According to HSE06 ΔSCF on r2SCAN geometries, a Zn atom (neighbours O at 1.92, 1.94, 2.01 and 2.04 Å; nearest metal Ga at 3.24 Å; 2.35 Å from the defect) at an O vacancy (charge +2; the missing O was bonded to 1 In, 1 Ga and 2 Zn; nearest metals Zn at 2.2 Å, Zn at 2.4 Å, In at 2.4 Å, Ga at 3.0 Å and In at 3.6 Å) in amorphous-phase InGaZnO4 (remark: not checked against measurements; a learned potential made the glass; includes a lasting rearrangement of the glass; without the cell's charged background, about 0.2 eV higher per unit of positive charge) has a Zn 2p binding energy relative to the average for zinc in the defect-free film of -0.36 eV.